First-principles data

## AgAlTe2 in R-3m, (11-20) surface, 8.2 Å film
PBE+D4 results
ionization potential (IP): 5.54 eV